DFT results

formula, space group, functional, remark, CBM effective mass [m0]
NaIF₆, "R3̄, no. 148", r2SCAN+D3(BJ)-ATM, doubtful, 2.51
AlGeTe₃, "P3̄1m, no. 162", r2SCAN+rVV10, doubtful, 0.40